DFT results

ytterbium iridium hydride (YbIrH₃) (Pm3̄m, no. 221), element: Ir by PBEsol, harmonic → PBEsol rms displacement of Ir along one axis at 0 K 0.0314 Å, PBEsol rms displacement of Ir along one axis at 298 K 0.076 Å